First-principles data

Crystal, Symmetry, Theory, Result
LiAuF4, I4/mcm, r2SCAN+rVV10, density 6.48 g/cm³; energy above competing phases 45 meV/atom; cohesive energy 3.38 eV/atom
RbNa3TiS4, P-43m, HSE06, net moment 0.00 μB/atom
La3Bi, Pm-3m, linear response in PBEsol, electron-phonon coupling λ 0.93
LiSbS2, C2/c, "r2SCAN, of the electrons alone, at long wavelengths", birefringence 0.791; refractive index 3.266
La2Ni4GeP3, P4mm, r2SCAN, energy of formation -0.98 eV/atom
Ca2ScAsO6, C2/m, r2SCAN, energy of formation -2.87 eV/atom
BaGeTeO6, P312, "r2SCAN, for one domain at 0 K", size of the longitudinal piezoelectric coefficient d along c 0.0 pC/N
CuAuS, Cmcm, HSE06, "electronic permittivity 7.89; lowest optical vibration at Γ 42 cm⁻¹; highest vibration at Γ, with the longitudinal shift 370 cm⁻¹"
InGaSi2S2, P21/m, HSE06, net moment 0.00 μB/atom
SeSBr2, Cc, r2SCAN+rVV10, volume 29.3 Å³/atom
CsSnF3, R3c, r2SCAN, "least direct gap in r2SCAN, from whose bands the model starts 4.00 eV"
CsSnH3, Cm, r2SCAN+rVV10, net moment 0.00 μB/atom